Computed values

LuO2 (C2/m), P substituting for O (next to 1 O), 1 in 16 by HSEsol -> theoretical maximum bandgap in the neighbourhood of the Fermi energy 2.040 eV, theoretical highest occupied to lowest unoccupied eigenvalue gap 1.263 eV, total spin moment ms of the cell 1 μ_B, maximum site-projected spin moment 0.154 μ_B
trigonal MgCrF6 (P312) by HSE (remark: doubtful) -> theoretical maximum bandgap in the neighbourhood of the Fermi energy 2.941 eV